According to DFT (r2SCAN), Cs2SrV4O12 (P4/mmm) has a calculated minimum direct band gap of 3.03 eV. According to DFT (r2SCAN), ThSiO4 (I41/amd) has an ε∞ of 3.51, an ionic permittivity of 9.00, a refractive index of 1.87, an optical anisotropy Δn of 0.057, a normal-incidence reflectance below the band gap of 0.092 and an electronic polarisability of 8.79 Å³ per formula unit. In experiments on ThSiO4 (I41/amd), the refractive index is 1.8 (tetragonal, single value listed). At the DFT (r2SCAN) level, metavariscite AlPO₄·2H₂O shows an RMS atomic displacement (Al, a axis, 298 K) of 0.067 Å, a square root of the b-axis mean-square displacement of Al at 298 K of 0.070 Å, a root-mean-square displacement of aluminum along the c axis at 298 K of 0.076 Å, an RMS atomic displacement (H, a axis, 298 K) of 0.143 Å, a square root of the b-axis mean-square displacement of H at 298 K of 0.177 Å and a root-mean-square displacement of hydrogen along the c axis at 298 K of 0.168 Å. At the DFT (r2SCAN) level, BeCN₂ (I4̄m2, tetragonal) (300 K) shows a κ_lat (a axis) of 63 W/m-K, a κph ∥ b of 63 W/m-K and a lattice thermal conductivity along the c axis of 50 W/m-K.